Computed values

Ruddlesden-Popper Sr4Zr3O10, stress-free / PBEsol (remark: not checked against measurements; the Ruddlesden-Popper cell can't hold tilts that may lower it) / energy relative to 3 perovskite SrZrO3 + 1 rock-salt SrO 79.1 meV per formula unit